Simulation summary

| Formula | Case | Method | Remark | Result |
|---|---|---|---|---|
| ligand-exchange pathway from ReCl5 + SiH2I2 to ReCl4I + SiH2ClI in the gas phase | - | transition-state theory with Eckart tunneling on PBE0-D3(BJ)//ωB97X-D3(BJ) (ωB97X-V for some structures) | not checked against measurements; strong spin-orbit coupling is left out | log10 of the rate constant in cm³ molecule⁻¹ s⁻¹ (100 °C, high-pressure limit) -21.5; log10 of the rate constant in cm³ molecule⁻¹ s⁻¹ (200 °C, high-pressure limit) -20.2; log10 of the rate constant in cm³ molecule⁻¹ s⁻¹ (300 °C, high-pressure limit) -19.3; log10 of the rate constant in cm³ molecule⁻¹ s⁻¹ (400 °C, high-pressure limit) -18.6 |
| gas-phase proton-transfer reaction Ti(CH3O)Br3 + CH3OH → Ti(CH3O)2Br2 + HBr | - | transition-state theory with Eckart tunneling on r2SCAN-D4//ωB97X-D3(BJ) | the same calculation in ωB97M-V missed its lab check on rates | log10 of the rate constant in cm³ molecule⁻¹ s⁻¹ (100 °C, high-pressure limit) -15.2; log10 of the rate constant in cm³ molecule⁻¹ s⁻¹ (200 °C, high-pressure limit) -15.0; log10 of the rate constant in cm³ molecule⁻¹ s⁻¹ (300 °C, high-pressure limit) -14.9; log10 of the rate constant in cm³ molecule⁻¹ s⁻¹ (400 °C, high-pressure limit) -14.7 |
| ligand-exchange pathway from Nb(CH3)3Cl2 + BH3 to NbH(CH3)2Cl2 + BH2CH3 in the gas phase | - | transition-state theory with Eckart tunneling on CCSD(T)//ωB97X-D3(BJ) | not checked against measurements; part of the path wasn't followed, so the barrier may be higher; its basis overbinds saddles with such heavy atoms, so the barrier is probably too low | log10 of the rate constant in cm³ molecule⁻¹ s⁻¹ (100 °C, high-pressure limit) -16.6; log10 of the rate constant in cm³ molecule⁻¹ s⁻¹ (200 °C, high-pressure limit) -15.8; log10 of the rate constant in cm³ molecule⁻¹ s⁻¹ (300 °C, high-pressure limit) -15.2; log10 of the rate constant in cm³ molecule⁻¹ s⁻¹ (400 °C, high-pressure limit) -14.7 |
| ligand-exchange pathway from W(CH3)3Br2 + Al(CH3)3 to W(CH3)4Br + Al(CH3)2Br in the gas phase | - | transition-state theory with Eckart tunneling on ωB97M-V//ωB97X-D3(BJ) | not checked against measurements; overstated, as the saddle lies below the reactants; strong spin-orbit coupling is left out | log10 of the rate constant in cm³ molecule⁻¹ s⁻¹ (100 °C, high-pressure limit) -14.5; log10 of the rate constant in cm³ molecule⁻¹ s⁻¹ (200 °C, high-pressure limit) -14.6; log10 of the rate constant in cm³ molecule⁻¹ s⁻¹ (300 °C, high-pressure limit) -14.7; log10 of the rate constant in cm³ molecule⁻¹ s⁻¹ (400 °C, high-pressure limit) -14.6 |
| the gas-phase ligand exchange Si(CH3)3(N(CH3)2) + SiCl(CH3)3 → SiCl(CH3)2(N(CH3)2) + Si(CH3)4 | - | transition-state theory with Eckart tunneling on ωB97M-V//ωB97X-D3(BJ) | not checked against measurements | log10 of the rate constant in cm³ molecule⁻¹ s⁻¹ (100 °C, high-pressure limit) -46.0; log10 of the rate constant in cm³ molecule⁻¹ s⁻¹ (200 °C, high-pressure limit) -39.6; log10 of the rate constant in cm³ molecule⁻¹ s⁻¹ (300 °C, high-pressure limit) -35.4; log10 of the rate constant in cm³ molecule⁻¹ s⁻¹ (400 °C, high-pressure limit) -32.5 |
| the gas-phase protolysis Zn(C2H5)(OH) + H2O → Zn(OH)2 + C2H6 | - | transition-state theory with Eckart tunneling on PW6B95-D3(BJ)//ωB97X-D3(BJ) | the same calculation in ωB97M-V missed its lab check on rates | log10 of the rate constant in cm³ molecule⁻¹ s⁻¹ (100 °C, high-pressure limit) -25.5; log10 of the rate constant in cm³ molecule⁻¹ s⁻¹ (200 °C, high-pressure limit) -23.1; log10 of the rate constant in cm³ molecule⁻¹ s⁻¹ (300 °C, high-pressure limit) -21.4; log10 of the rate constant in cm³ molecule⁻¹ s⁻¹ (400 °C, high-pressure limit) -20.2 |
| gas-phase abstraction Mo((CH3)3CN)2Cl2 + H → Mo(CH3C(CH2)(CH3)N)((CH3)3CN)Cl2 + H2 | - | transition-state theory with Eckart tunneling on PW6B95-D3(BJ)//ωB97X-D3(BJ) | not checked against measurements | log10 of the rate constant in cm³ molecule⁻¹ s⁻¹ (100 °C, high-pressure limit) -15.2; log10 of the rate constant in cm³ molecule⁻¹ s⁻¹ (200 °C, high-pressure limit) -14.3; log10 of the rate constant in cm³ molecule⁻¹ s⁻¹ (300 °C, high-pressure limit) -13.6; log10 of the rate constant in cm³ molecule⁻¹ s⁻¹ (400 °C, high-pressure limit) -13.1 |
| gas-phase reaction VOCl3 + CH3CH(CH3)OH → VO(CH3CH(CH3)O)Cl2 + HCl | - | transition-state theory with Eckart tunneling on CCSD(T)//ωB97X-D3(BJ) | the same calculation in ωB97M-V missed its lab check on rates; its basis overbinds saddles with such heavy atoms, so the barrier is probably too low | log10 of the rate constant in cm³ molecule⁻¹ s⁻¹ (100 °C, high-pressure limit) -19.2; log10 of the rate constant in cm³ molecule⁻¹ s⁻¹ (200 °C, high-pressure limit) -18.4; log10 of the rate constant in cm³ molecule⁻¹ s⁻¹ (300 °C, high-pressure limit) -17.9; log10 of the rate constant in cm³ molecule⁻¹ s⁻¹ (400 °C, high-pressure limit) -17.4 |
| the gas-phase silylation Ni(Me-amd)2 + Si2H6 → Ni(Me-amd)(SiH3) + SiH3N(C(CH3)(NCH3))(CH3) | Me-amd: N,N'-dimethylacetamidinate | transition-state theory with Eckart tunneling on ωB97M-V//ωB97X-D3(BJ) | not checked against measurements; needs a change of spin, so may be far slower; another path, which needs no crossing of spins, may set the rate; a far lower saddle may exist; another path may be far faster | log10 of the rate constant in cm³ molecule⁻¹ s⁻¹ (100 °C, triplet path, high-pressure limit) -22.5; log10 of the rate constant in cm³ molecule⁻¹ s⁻¹ (200 °C, triplet path, high-pressure limit) -20.8; log10 of the rate constant in cm³ molecule⁻¹ s⁻¹ (300 °C, triplet path, high-pressure limit) -19.7; log10 of the rate constant in cm³ molecule⁻¹ s⁻¹ (400 °C, triplet path, high-pressure limit) -18.8 |
| the gas-phase protolysis Ni(CH2CHCH2)2 + CH3CH2OH → Ni(CH2CHCH2)(CH3CH2O) + CH3CHCH2 | - | transition-state theory with Eckart tunneling on r2SCAN-D4//ωB97X-D3(BJ) | the same calculation in ωB97M-V missed its lab check on rates | log10 of the rate constant in cm³ molecule⁻¹ s⁻¹ (100 °C, high-pressure limit) -19.1; log10 of the rate constant in cm³ molecule⁻¹ s⁻¹ (200 °C, high-pressure limit) -18.2; log10 of the rate constant in cm³ molecule⁻¹ s⁻¹ (300 °C, high-pressure limit) -17.6; log10 of the rate constant in cm³ molecule⁻¹ s⁻¹ (400 °C, high-pressure limit) -17.1 |
| ligand-exchange pathway from Mo(CH3)3Cl2 + Al(CH3)3 to Mo(CH3)4Cl + Al(CH3)2Cl in the gas phase | - | transition-state theory with Eckart tunneling on r2SCAN-D4//ωB97X-D3(BJ) | not checked against measurements; a lower saddle may exist; overstated, as the saddle lies below the reactants | log10 of the rate constant in cm³ molecule⁻¹ s⁻¹ (100 °C, high-pressure limit) -14.7; log10 of the rate constant in cm³ molecule⁻¹ s⁻¹ (200 °C, high-pressure limit) -14.8; log10 of the rate constant in cm³ molecule⁻¹ s⁻¹ (300 °C, high-pressure limit) -14.7; log10 of the rate constant in cm³ molecule⁻¹ s⁻¹ (400 °C, high-pressure limit) -14.7 |
| gas-phase ligand exchange Rh(acac)(cod) + AlI3 → Rh(cod)I + Al(acac)I2 | acac: acetylacetonate, cod: 1,5-cyclooctadiene | transition-state theory with Eckart tunneling on PW6B95-D3(BJ)//ωB97X-D3(BJ) | not checked against measurements; a far lower saddle may exist; overstated, as the saddle lies below the reactants; another path may be far faster | log10 of the rate constant in cm³ molecule⁻¹ s⁻¹ (100 °C, high-pressure limit) -10.1; log10 of the rate constant in cm³ molecule⁻¹ s⁻¹ (200 °C, high-pressure limit) -11.3; log10 of the rate constant in cm³ molecule⁻¹ s⁻¹ (300 °C, high-pressure limit) -12.2; log10 of the rate constant in cm³ molecule⁻¹ s⁻¹ (400 °C, high-pressure limit) -12.8 |
| gas-phase ligand exchange Co(acac)2 + AlH(CH3)2 → CoH(acac) + Al(acac)(CH3)2 | acac: acetylacetonate | transition-state theory with Eckart tunneling on r2SCAN-D4//ωB97X-D3(BJ) | not checked against measurements; in ωB97M-V at 300 °C it's limited by collisions, so only an upper bound; overstated, as the saddle lies below the reactants | log10 of the rate constant in cm³ molecule⁻¹ s⁻¹ (100 °C, high-pressure limit) -9.5; log10 of the rate constant in cm³ molecule⁻¹ s⁻¹ (200 °C, high-pressure limit) -9.4; log10 of the rate constant in cm³ molecule⁻¹ s⁻¹ (300 °C, high-pressure limit) -9.4; log10 of the rate constant in cm³ molecule⁻¹ s⁻¹ (400 °C, high-pressure limit) -9.6 |
| gas-phase proton-transfer reaction W(OH)3Cl2 + H2O → W(OH)4Cl + HCl | - | transition-state theory with Eckart tunneling on CCSD(T)//ωB97X-D3(BJ) | the same calculation in ωB97M-V missed its lab check on rates; a structure keeps a stray imaginary mode; strong spin-orbit coupling is left out; its basis overbinds saddles with such heavy atoms, so the barrier is probably too low | log10 of the rate constant in cm³ molecule⁻¹ s⁻¹ (100 °C, high-pressure limit) -16.2; log10 of the rate constant in cm³ molecule⁻¹ s⁻¹ (200 °C, high-pressure limit) -15.6; log10 of the rate constant in cm³ molecule⁻¹ s⁻¹ (300 °C, high-pressure limit) -15.2; log10 of the rate constant in cm³ molecule⁻¹ s⁻¹ (400 °C, high-pressure limit) -14.9 |
| the gas-phase protolysis AlH(CH3)2 + (CH3)2NNH2 → Al(CH3N(CH3)NH)(CH3)2 + H2 | - | transition-state theory with Eckart tunneling on r2SCAN-D4//ωB97X-D3(BJ) | the same calculation in ωB97M-V missed its lab check on rates | log10 of the rate constant in cm³ molecule⁻¹ s⁻¹ (100 °C, high-pressure limit) -12.4; log10 of the rate constant in cm³ molecule⁻¹ s⁻¹ (200 °C, high-pressure limit) -13.0; log10 of the rate constant in cm³ molecule⁻¹ s⁻¹ (300 °C, high-pressure limit) -13.3; log10 of the rate constant in cm³ molecule⁻¹ s⁻¹ (400 °C, high-pressure limit) -13.5 |
| the gas-phase ligand exchange BCl2CH2CH3 + Zn(C2H5)2 → BCl(CH2CH3)2 + Zn(C2H5)Cl | - | transition-state theory with Eckart tunneling on PW6B95-D3(BJ)//ωB97X-D3(BJ) | not checked against measurements | log10 of the rate constant in cm³ molecule⁻¹ s⁻¹ (100 °C, high-pressure limit) -17.2; log10 of the rate constant in cm³ molecule⁻¹ s⁻¹ (200 °C, high-pressure limit) -16.9; log10 of the rate constant in cm³ molecule⁻¹ s⁻¹ (300 °C, high-pressure limit) -16.7; log10 of the rate constant in cm³ molecule⁻¹ s⁻¹ (400 °C, high-pressure limit) -16.5 |